Ca1 N2 Zr1 (Imma) by r2SCAN -> density of states within about 0.4 eV of the Fermi energy 0.092 states/eV per atom, energy per atom referenced to the R-3m atomic arrangement 139.7 meV/atom
C5H6N2O5 (P-1), at 6 GPa by rVV10 -> calculated smallest direct gap 2.358 eV
PtIn2GeO6 (R3), +3.6% uniaxial strain along [0001], other dimensions held by r2SCAN+D3(BJ) -> calculated electronic band gap 0.0 eV
Cd5 S2 Se1 Te2 (R-3m) by PBEsol -> E_form -0.4 eV/atom
Cu3 Hf2 Ni3 (R32), on the lattice of Ti2Ni3Cu3 by PBEsol -> calculated electronic band gap 0.0 eV
In2Al3P4Sb (Cm) by PBEsol -> mean atomic volume 24 Å³ per atom
Fe3Co2 (P-3m1) by r2SCAN -> magnetic moment per atom 2.4 μ_B/atom
C5H5NS3 (P-1) by LDA -> electron effective mass 1.05 mₑ